DFT results

reaction Al(CH3CH(CH2)CH3)(EtCp)* → Al(EtCp)* + CH3CH(CH2)CH3* on Al/Co-terminated CoAl(110) / harmonic transition-state theory on optB88-vdW//rev-vdW-DF2 (remark: the same calculation in rev-vdW-DF2 missed its lab check on barriers; the program warned about an electronic state) / decadic logarithm of the forward rate coefficient in s⁻¹ at 200 °C: 1.9 / decadic logarithm of the forward rate coefficient in s⁻¹ at 300 °C: 3.6 / decadic logarithm of the forward rate coefficient in s⁻¹ at 400 °C: 4.9